Pb$_{2}$AgLi$_{3}$Te$_{4}$ (P3m1)
functional: r2SCAN+rVV10
cell volume per atom: 27.8 Å^3/atom

MnKHTe (Cmcm)
functional: r2SCAN+rVV10
lowest q = 0 optical vibrational frequency among the two magnetically ordered states: -52 cm-1

In$_{2}$TlRbTeSe$_{3}$ (C2)
functional: HSE
computed energy band gap: 2.51 eV

Be$_{7}$Pd$_{4}$Si (P$\bar{3}$m1)
functional: r²SCAN
incompressibility: 175 GPa

CeLaSrN$_{3}$ (P3m1)
functional: r²SCAN
E$_{form}$: -1.43 eV/atom

Cu$_{7}$Ti (Fm$\bar{3}$m)
functional: r²SCAN
cell volume per atom: 12.2 Å^3/atom

SiTe2O8 (P2/c)
functional: HSE
computed min. direct gap: 3.24 eV
computed E$_{g}$ (with SOC): 3.25 eV
theoretical density: 4.81 g cm⁻³
ΔE vs. competing phases: 31 meV/atom

GaSeCl (P$\bar{3}$m1)
functional: an optimally tuned hybrid (PBE-based)
tuned percentage of short-range HF exchange: 44.5 %
spread of the Wannier function used for tuning: 1.37 Å²